DD-PBE0 on HSE06 geometries predicts that a sulfur dopant on an oxygen site in monoclinic zirconium(IV) oxide (space group P21/c) (charge -1, spin 1/2, on the O site with 3 Zr at a mean 2.09 Å, about C1 symmetry, nucleus: O with 4 Zr at 2.14 to 2.23 Å, 2.17 Å from the atom with the most spin) has an isotropic ¹⁷O hyperfine constant A_iso of 1.74 MHz, an anisotropic ¹⁷O hyperfine coupling constant b (A∥ = a + 2b) of -2.48 MHz, a ¹⁷O quadrupolar coupling constant C_Q of -0.87 MHz and a local spin population from Voronoi analysis of 0.034 electrons.
PBEsol on HSE06 geometries predicts that a pair made of a calcium dopant on an aluminum site and an interstitial copper atom in alpha-aluminum(III) oxide (charge -1, spin 1/2, about C3 symmetry, nucleus: O with 3 Al at 1.79 to 1.88 Å and 1 Cu at 2.10 Å, 2.46 Å from the atom with the most spin, mean of 3 alike) (remark: this charge is never the stable one) has an isotropic ¹⁷O hyperfine constant A_iso of -151 MHz, an anisotropic ¹⁷O hyperfine coupling constant b (A∥ = a + 2b) of -12.2 MHz and a local spin population from Voronoi analysis of 0.091 electrons.
hybrid DFT (HSE06) predicts that W on Hf's site next to a vacancy of O in HfZrO4 (space group Pc) (polar orthorhombic phase, Hf and Zr in alternate (001) planes, charge +3, spin 1/2, on the O site with 2 Hf and 2 Zr at a mean 2.19 Å, about C1 symmetry, nucleus: O with 1 W at 2.07 Å, 1 Hf at 2.23 Å and 2 Zr at 2.26 to 2.52 Å, 2.07 Å from the atom with the most spin) has an isotropic ¹⁷O hyperfine constant A_iso of -1.09 MHz, an anisotropic ¹⁷O hyperfine coupling constant b (A∥ = a + 2b) of -7.24 MHz, a ¹⁷O quadrupolar coupling constant C_Q of 1.45 MHz, a quadrupolar asymmetry parameter η_Q of 0.87, a local spin population from Voronoi analysis of 0.058 electrons and a p contribution to the site's PAW-sphere spin magnetisation of 0.021 electrons.
r2SCAN on HSE06 geometries predicts that a pair made of a strontium dopant on a hafnium site and an yttrium dopant on a hafnium site in orthorhombic HfO2 (hafnium(IV) oxide) (space group Pca21) (charge 0, spin 1/2, about C1 symmetry, nucleus: O with 2 Hf at 2.06 Å, 1 Y at 2.25 Å and 1 Sr at 2.86 Å, 2.61 Å from the atom with the most spin) (remark: a lower, rearranged state exists; the electron may be partly the host's own; in a test radical the isotropic part was over 25% off the all-electron value) has an isotropic ¹⁷O hyperfine constant A_iso of -15.8 MHz and an anisotropic ¹⁷O hyperfine coupling constant b (A∥ = a + 2b) of -12.3 MHz.